Simulation summary

r²SCAN+rVV10 run on CdTe₂ (Pa-3) finished: atomic volume = 30.8 Å3/atom
r²SCAN run on La₄Ga₂O(001) (I4/mmm) finished: vacuum work function = 2.43 eV
r²SCAN run on Y₂HfS₅ (C2/c) finished: bulk elastic modulus = 69 GPa
r²SCAN run on Hf₅Zr₃As₂N₈Te₂ (P3m1) finished: shear modulus μ = 63 GPa, Young modulus = 164 GPa
r²SCAN run on YZrB₄(0001) (P6/mmm) finished: specific surface energy = 2.84 J/m2
r²SCAN run on MgZnO2 (Fd-3m) finished: density = 5.32 g/cm^3, energy relative to competing phases = 49 meV per atom, cohesive energy per atom = 4.46 eV/atom
PBEsol run on Cs2MgSnSe2S2 (P21212) finished: calculated min. direct gap = 2.08 eV
r²SCAN+rVV10 run on MgThN2 (R-3m) finished: atomic volume = 14.7 Å3/atom